Computed values

Task: estimate the r2SCAN+rVV10 result for a surface Ni atom (bonded to 6 Al and 4 Ni, and to 2 C of the adsorbate; level with the adsorbate-free surface's top heavy atom) beside intact adsorbed hexafluoroacetylacetone (enol) on bare NiAl(110) (coverage 1.08 per nm²).
Answer: Ni-Al bond length (min) 2.33 Å, maximum Ni–Al bond length 2.91 Å, smallest bond length d(Ni–Ni) 2.75 Å, max. Ni-Ni bond distance 3.01 Å, shortest Ni–C bond length to the adsorbate 2.00 Å and longest Ni–C bond length to the adsorbate 2.07 Å